According to r2SCAN+rVV10, magnesium (10-10) deposited on GeAsSe (001) has a shortest distance across of 2.51 Å and an interface dipole of -1.02 eV.